According to r²SCAN, Ag1 Ni2 Y3 [#123] has a resistivity times mean free path along worst axis of 13.8 ×10⁻¹⁶ Ω m². According to r²SCAN, Al1 Ni1 Zn2 [#59] has a resistivity times mean free path along worst axis of 14.5 ×10⁻¹⁶ Ω m². According to r²SCAN, Ga12 Sc1 Y3 [#123] has a resistivity times mean free path along worst axis of 10.9 ×10⁻¹⁶ Ω m². According to r²SCAN, Hf2 Zn1 Zr1 [#99] has a resistivity times mean free path along worst axis of 22.6 ×10⁻¹⁶ Ω m². At the r²SCAN+rVV10 level, BaCaBi [I4/mmm] shows a resistivity times mean free path along worst axis of 650 ×10⁻¹⁶ Ω m². According to r²SCAN, CaCuSi [Imm2] has a resistivity times mean free path along worst axis of 41.3 ×10⁻¹⁶ Ω m². According to r²SCAN, HfTiCu4Al2 [P4/mmm] has a resistivity times mean free path along worst axis of 13.1 ×10⁻¹⁶ Ω m². According to r²SCAN, Ag1 La2 Si3 [#44] has a resistivity times mean free path along worst axis of 36.9 ×10⁻¹⁶ Ω m². At the r²SCAN level, RhPdSn2 [Pmc21] shows a resistivity times mean free path along worst axis of 34.3 ×10⁻¹⁶ Ω m². According to r²SCAN+rVV10, Ca2 Pd1 Si1 [#160] has a resistivity times mean free path along worst axis of 31.7 ×10⁻¹⁶ Ω m². At the r²SCAN level, In3 N3 Ta2 Ti4 [#15] shows a resistivity times mean free path along worst axis of 32.7 ×10⁻¹⁶ Ω m². According to r²SCAN, Ca2AgNiN2 [Pmmm] has a resistivity times mean free path along worst axis of 521 ×10⁻¹⁶ Ω m².